compound & system & functional & remark & result \\
\hline
hydroxylated rutile SnO2(110), with 4.7 terminal OH and 4.7 bridging OH per nm² & surface Sn atom (bonded to 5 O, and to O of the adsorbate; 1.9 Å below the adsorbate-free surface's top heavy atom) beside the adsorbed product of the step OH* + AcOH → OAc* + H2O, coverage 0.78 per nm² & r²SCAN on r²SCAN+rVV10 geometries & the product may have lower forms & Bader charge of Sn (ground state) 2.58 e; Bader charge of Sn (with the core hole, counting its charge) 2.90 e \\
α-SnO & Y-Y pair (YSn–YSn), charge state 0 & r²SCAN & - & Bader charge of Sn (one atom 5.2 Å from the defect's centre) 0.94 e \\